DFT results

- Y2W3O12 (P-1), temperature: 300: Boltzmann equation in PET-MAD, on a structure that the potential relaxed and DFT didn't κC/(κP + κC) at room temperature (phonon BTE, ML potential) 34.70 %, 4-phonon scattering normalised by total scattering for heat-transporting modes at room temperature (phonon Boltzmann equation, MLFF) 7.2 %, mean free path above which phonons carry half of the heat at room temperature (Boltzmann transport, machine-learned potential) 7.6 nm, phonon thermal conductivity along a at room temperature from the BTE with MLIP force constants 1.46 W/(m·K), b-axis lattice thermal conductivity at room temperature (machine-learned interatomic potential, phonon BTE) 1.57 W/(m·K), phonon thermal conductivity along the c axis at room temperature from the BTE with an ML potential 1.35 W/(m·K)
- InAlO3 (Pnma): DFT-HSE06 calculated smallest direct gap 4.38 eV, calculated E_gap with SO coupling 4.37 eV
- KAg2SbS4 (I-42m): DFT-r2SCAN DOS effective mass of electrons mde 0.27 m0, valence-band DOS effective mass 0.67 m0, smallest splitting between the lowest and next conduction bands near the conduction band minimum 2.11 eV, smallest principal value of the conduction-band effective mass tensor 0.27 m0, largest principal value of the conduction-band effective mass tensor 0.32 m0, splitting between the spin-up and spin-down conduction band minima 0.00 eV
- AlGe2Si2As (P3m1): HSEsol heat of formation -0.16 eV per atom
- Tb7P2S6 (Fm-3m): DFT-r2SCAN density ρ 6.52 g cm⁻³, energy relative to competing phases -11 meV per atom, Fermi-level density of states 0.27 per eV per atom
- FeSeS (Pbca): DFT-HSE06 calculated band gap 2.04 eV
- WCo6Ga (Fm-3m): DFT-r2SCAN shear modulus 83 GPa, elastic modulus 219 GPa
- Tl2Pd5Se6 (P42/mnm), temperature: 300: Boltzmann equation in PET-MAD, on a structure that the potential relaxed and DFT didn't MLIP-predicted mean relative line width of the phonon modes at room temperature from the Peierls-Boltzmann equation 1.89 %, κC/(κP + κC) at room temperature (phonon BTE, ML potential) 15.23 %, 4-phonon scattering normalised by total scattering for heat-transporting modes at room temperature (phonon Boltzmann equation, MLFF) 12.0 %, mean free path above which phonons carry half of the heat at room temperature (Boltzmann transport, machine-learned potential) 14.5 nm
- Mg8GeSb (Pmmm), (012) surface plane: r²SCAN+rVV10 surface energy per unit area 0.72 J/m²
- Zr5Mo (C2/m), (10-1) surface plane: DFT-r2SCAN surface energy per unit area 1.69 J/m²
- Sr6SnO8 (Fm-3m): DFT-HSE06 heat of formation -2.59 eV per atom
- V2S5 (P1): DFT-r2SCAN (remark: the magnetic order is undecided) total magnetic moment per atom 0.21 μB/atom